Calculated properties

Formula	Space group	System	Theory	E_surf [J/m^2]
(110)-oriented inverse perovskite Ba3PbO surface	Pm-3m	alt. termination	r²SCAN+rVV10	0.9